Crystal, Symmetry, Method, Mean Na-site bond distance (CN = 10) [angstrom]
NaAuCl4, "C2/c, monoclinic", r2SCAN, 3.262